Computed values

crystal & space group & case & theory & result \\
\hline
trigonal SnSiTe$_3$ & P$\bar{3}$1m & - & LDA & electronic DOS in a window of about ±0.2 eV centered on the Fermi energy 0.422 states/eV per atom \\
In2ZrCl6 & P-31m & at 1.5 GPa & r2SCAN+rVV10 & atomic volume 28.8 A^3/atom \\